formula	symmetry	case	theory	result
RhAsS	Pca21	(010) surface, 17.3 Å film	PBEsol+DMFT	long-time d-shell moment in the paramagnet (maximum over sites) 0.042 Bohr magnetons; largest instantaneous d-shell magnetic moment 1.194 Bohr magnetons
tetragonal AlCu2Co2(001) surface	I4/mmm, #139	7.1 Å slab	PBEsol+DMFT	long-time d-shell moment in the paramagnet (maximum over sites) 0.546 Bohr magnetons; largest instantaneous d-shell magnetic moment 1.430 Bohr magnetons; quasiparticle mass renormalization 1.833